defect chalcopyrite ZnGa$_{2}$Se$_{4}$
functional: DFT (r2SCAN)
ab-plane effective electron mass: 0.17 mₑ
electron effective mass along c: 0.21 mₑ

Ca4FeN4 (Ibca)
functional: DFT (r2SCAN)
electron band mass: 6.20 mₑ